{"compound": "Hf4SiC2As", "space_group": "P-6m2", "method": "vdW-DF2", "E_f [eV atom⁻¹]": -0.8}
{"compound": "ZnCu2SiSe2Te2", "space_group": "Fmm2", "method": "PET-OMat-S+D3(BJ) (machine-learned potential)", "E_f [eV atom⁻¹]": -0.2}
{"compound": "CsLiSnCl6", "space_group": "P312", "method": "HSE06", "E_f [eV atom⁻¹]": -1.5}
{"compound": "InHg2AgSe2S2", "space_group": "Fmm2", "method": "LDA", "E_f [eV atom⁻¹]": -0.3}
{"compound": "Zn4AuTi", "space_group": "P6/mmm", "method": "SevenNet-0 (machine-learned potential)", "E_f [eV atom⁻¹]": -0.3}
{"compound": "Mg2HgZn3S6", "space_group": "P3m1", "method": "r2SCAN", "E_f [eV atom⁻¹]": -1.1}
{"compound": "Na2TaBiO6", "space_group": "R3", "method": "r2SCAN", "E_f [eV atom⁻¹]": -2.0}
{"compound": "Ga3Sr3Ge2SbO14", "space_group": "P321", "method": "r²SCAN+D3(BJ)", "E_f [eV atom⁻¹]": -2.4}
{"compound": "La4As", "space_group": "Pm-3m", "method": "WC", "E_f [eV atom⁻¹]": -0.3}
{"compound": "ordered Mg0.25Zn0.75Se", "space_group": "Pmm2", "method": "PBEsol", "E_f [eV atom⁻¹]": -0.8}
{"compound": "K3SbSe3", "space_group": "R3m", "method": "MS2", "E_f [eV atom⁻¹]": -1.0}
{"compound": "NbTa2Si", "space_group": "Ama2", "method": "r2SCAN", "E_f [eV atom⁻¹]": -0.3}
{"compound": "CaBa2B2O6", "space_group": "R-3m", "method": "r2SCAN", "E_f [eV atom⁻¹]": -3.1}
{"compound": "AlPtLa2", "space_group": "Amm2", "method": "r2SCAN", "E_f [eV atom⁻¹]": -0.8}
{"compound": "Hf3VO8", "space_group": "Immm", "method": "PBEsol", "E_f [eV atom⁻¹]": -3.2}
{"compound": "AlBa2GeP", "space_group": "P21/m", "method": "HSE06", "remark": "doubtful: it includes the strain energy of another functional's geometry", "E_f [eV atom⁻¹]": -0.8}
{"compound": "CuAgAl2Se2Te2", "space_group": "P1", "method": "LDA", "remark": "doubtful: it includes the strain energy of another functional's geometry", "E_f [eV atom⁻¹]": -0.4}
{"compound": "Mg2ScAu", "space_group": "F-43m", "method": "PBEsol", "E_f [eV atom⁻¹]": -0.4}
{"compound": "BeInAlTe3Se", "space_group": "P1", "method": "rVV10", "remark": "doubtful: it includes the strain energy of another functional's geometry", "E_f [eV atom⁻¹]": -0.4}
{"compound": "BaCuSn3", "space_group": "I4mm", "method": "LDA", "remark": "doubtful: it includes the strain energy of another functional's geometry", "E_f [eV atom⁻¹]": -0.4}
{"compound": "TaLaCa2O6", "space_group": "R-3", "method": "rev-vdW-DF2", "remark": "doubtful: it includes the strain energy of another functional's geometry", "E_f [eV atom⁻¹]": -3.3}
{"compound": "ordered Ga0.6Al0.4As0.8Sb0.2", "space_group": "Imm2", "method": "PBEsol", "E_f [eV atom⁻¹]": -0.3}
{"compound": "Tl2YLaTe4", "space_group": "P2/m", "method": "LDA", "remark": "doubtful: it includes the strain energy of another functional's geometry", "E_f [eV atom⁻¹]": -1.0}
{"compound": "Au2LaCa", "space_group": "Fm-3m", "method": "optB88-vdW", "E_f [eV atom⁻¹]": -0.9}